Computed values

| Formula | Symmetry | Case | Functional | Remark | Result |
|---|---|---|---|---|---|
| Cl at the coincidence interface of Rh(111) with O-terminated α-quartz SiO2(0001) | - | most stable interstitial site that displaces no host atom, one solute atom per 0.81 nm², matched at 13:4 surface cells, rotated by 13.9°, SiO2 strained by -1.5% and -1.5% | DFT (r2SCAN) | not checked against measurements; an idealized interface, with no sites tried inside the SiO2; a lower, rearranged form isn't counted | segregation energy from a substitutional site in bulk Rh (negative if bound) -2.44 eV |
| a shorted capacitor of wurtzite Al0.86B0.14N (0001) between Al(111) electrodes | - | 8 cation planes thick, ordered alloy with zigzag chains of the rarer cation, fcc Al strained to fit the film, abrupt single-domain model | r²SCAN+rVV10 | not checked against measurements; the electrode is strained by up to 5.2%; an electrode reconstructed | out-of-plane polarization in the film's middle as a share of the bulk's 100 % |
| monoclinic HfO2 | P21/c | Sr on Hf's site next to a vacancy of O, on the O site with 3 Hf neighbours at a mean 2.08 Å, net spin 0 μB at charge 0 and 1 μB at charge -1 | DFT (r2SCAN) | - | mass-weighted displacement ΔQ between the charge states (0/-1) 3.54 amu^½ Å; largest displacement of an atom between the charge states (0/-1) 0.33 Å |
| amorphous Ga-Zn mixed oxide with a molar Ga-to-Zn ratio of 2:1 | - | O atom (of a hydroxyl; neighbours Zn at 1.89 Å (which has 4 O), Zn at 1.89 Å (4 O); H at 0.992 Å; 0.99 Å from the defect) at interstitial H (charge +1; as a hydroxyl; nearest metals Zn at 2.3 Å, Ga at 2.4 Å, Zn at 2.5 Å, Ga at 2.7 Å and Ga at 3.2 Å), smeared by 1 eV, energy axis anchored to the peak position measured for ZnO | r²SCAN with a full core hole | such values missed their lab check; a learned potential made the glass; includes a lasting rearrangement of the glass | onset of the O K-edge absorption (where the cross-section reaches 0.25 Mb) 533.21 eV; centroid of the O K-edge absorption (over 528 to 548 eV) 539.73 eV; peak energy of the O K-edge absorption (1st of 3 peaks) 538.3 eV; peak energy of the O K-edge absorption (2nd of 3 peaks) 540.2 eV; peak energy of the O K-edge absorption (3rd of 3 peaks) 545.2 eV |
| a-Ga$_2$O$_3$ with interstitial H | - | - | HSE06 + transition-state theory with r²SCAN prefactors | a learned potential made the glass; the activation energy is too high, to judge by measurements | standard deviation over samples of the activation energy of the defect's diffusivity (charge +1, 100 to 400 °C) 0.22 eV |
| monoclinic ZrO2 | P21/c | Pd on Zr's site, charge +1, spin 1/2, about C1 symmetry, nucleus: O with 1 Pd at 1.97 Å and 3 Zr at 2.18 to 2.32 Å, 3.97 Å from the atom with the most spin | r²SCAN on HSE06 geometries | a lower, rearranged state exists; in a test radical the isotropic part was over 25% off the all-electron value | isotropic ¹⁷O hyperfine coupling a 2.85 MHz; axial ¹⁷O hyperfine coupling b (A∥ = a + 2b) 3.38 MHz |
| single copper atom on the (211) face of molybdenum | - | - | RPBE | the same calculation in r2SCAN+rVV10 missed its lab check on barriers | hopping diffusion barrier in the easiest direction 0.266 eV; hopping diffusion barrier in the second easiest direction 0.838 eV; barrier for exchange with a surface atom 1.542 eV |
| H$_3$PO$_4$-assisted hydrolysis of the Si–Si bond in the silicon cluster model SiH(OH)$_2$-SiH$_3$ in aqueous solution | - | 3 extra explicit H2O, [etchant] = 1 M, direct route, no adduct | ωB97M-V/SMD//B3LYP-D4 | this method missed its lab check; the change with temperature is unreliable | Gibbs energy barrier at 80 °C (largest rise from the reactants or any minimum reached first) 113.5 kJ/mol; log10 of the Eyring rate per bond in s⁻¹ (80 °C, 1 mol/L of etchant) -3.9; Gibbs energy barrier at 160 °C (largest rise from the reactants or any minimum reached first) 130.1 kJ/mol; log10 of the Eyring rate per bond in s⁻¹ (160 °C, 1 mol/L of etchant) -2.7 |
| GaN | - | Cd–Mg defect pair (CdGa–MgGa), charge -1, spin 1/2, about Cs symmetry, nucleus: Ga with 4 N at 1.91 to 1.95 Å, 1.91 Å from the atom with the most spin, mean of 2 alike | r²SCAN on HSE06 geometries | - | quadrupole coupling eQVzz/h of ⁶⁹Ga 8.34 MHz; net spin on the atom (in its Voronoi cell) -0.006 electrons |
| the aqueous cleavage of the Si-O bond of Si(OH)2-O in the ring Si(OH)2O(SiH2O) (a cluster model of strained SiO2) by water (helped by NH3) | - | 3 further explicit waters, etchant at 1 mol/L, associative path | ωB97M-V/SMD//B3LYP-D4 | this method missed its lab check | electronic energy of the reactant complex relative to the separated reactants -67.6 kJ/mol; electronic energy of the first transition state relative to the separated reactants (Si-O forms and H transfer) -40.3 kJ/mol; electronic energy of the intermediate relative to the separated reactants (adduct) -100.0 kJ/mol; electronic energy of the second transition state relative to the separated reactants (Si-O breaks) -92.6 kJ/mol; electronic energy of the product complex relative to the separated reactants -155.0 kJ/mol |
| Mo substituting for Ni at the Σ5 (310)[001] symmetric tilt grain boundary in CsCl-type NiAl | - | one solute atom per 0.78 nm² | DFT (r2SCAN) | not checked against measurements; the host has moments that may be an artifact | free-surface segregation energy from a substitutional site in bulk NiAl (negative if bound) (solute at its most stable site on either fracture surface) -0.68 eV |
| inward diffusion of H on Si/Ti-terminated TiSi$_2$ (C54) (131) | - | axes a < b < c, the most weakly bound atom of an adsorbed layer of 9.5 H atoms/nm² (7 per cell), with the others left on the surface, from its most stable site up to 2.15 Å deep to that 2.15 to 4.3 Å deep | r²SCAN+rVV10 on rescaled rev-vdW-DF2 geometries | not checked against measurements | overall barrier (without zero-point energy) 0.53 eV |